compound  symmetry  theory  mean distance between the Pb site and its first-shell neighbors [angstrom]
Pb3SiC  Cm  r2SCAN  2.814
Pb4AuAgLa4  Cm  PBEsol  2.933
ZnPb2NSb  P21/m  PBEsol  2.649
PbCsH  P21/m  PBEsol  1.899